Simulation summary

Crystal & Space group & Theory & Result \\
\hline
CeEuTe$_4$ & P4mm & r2SCAN+rVV10 & magnetic polarization J 0.48 T; DOS spin polarization at E$_F$ 84 % \\
Cs$_3$Ce$_3$MnS$_8$ & R$\bar{3}$m & r2SCAN+rVV10 & magnetic polarization J 0.15 T; DOS spin polarization at E$_F$ 100 % \\
TiTaCrMn & F-43m & r²SCAN & magnetic polarization J 0.35 T; DOS spin polarization at E$_F$ -74 % \\
YZr$_2$Ga$_2$ & P4/mbm & r²SCAN & magnetic polarization J 0.13 T; DOS spin polarization at E$_F$ 17 % \\
CrTiVTe$_4$ & Cm & r²SCAN & magnetic polarization J 0.46 T; DOS spin polarization at E$_F$ 99 % \\
NaNiPdO$_4$ & Imma & r2SCAN+U & magnetic polarization J 0.15 T \\
HgFePuO6 & P-31c & r2SCAN+U & magnetic polarization J 0.59 T \\
RbCdPuBr$_6$ & P$\bar{3}$1c & r2SCAN+U & magnetic polarization J 0.17 T \\
Ba$_2$CuSn$_2$F$_{14}$ & C2/c & r2SCAN+U & magnetic polarization J 0.040 T \\
KCu2MnCl6 & C2/c & r2SCAN+U+rVV10 & magnetic polarization J 0.19 T; DOS spin polarization at E$_F$ 100 % \\
Ti$_3$V$_3$C & Fd$\bar{3}$m & r²SCAN & magnetic polarization J 0.081 T; DOS spin polarization at E$_F$ -11 % \\
TiVMo$_2$O$_6$ & R3 & r2SCAN+U & magnetic polarization J 0.31 T \\
HfTiP & Pnma & r²SCAN & magnetic polarization J 0.049 T; DOS spin polarization at E$_F$ -36 % \\
NbFeSn & F$\bar{4}$3m & r²SCAN & magnetic polarization J 0.21 T; DOS spin polarization at E$_F$ -100 % \\
La$_4$Co$_3$O$_{10}$ & P2$_1$/c & r2SCAN+U & magnetic polarization J 0.28 T; DOS spin polarization at E$_F$ 100 % \\
Cu$_4$BrCl$_5$ & Pmmn & r²SCAN & magnetic polarization J 0.11 T \\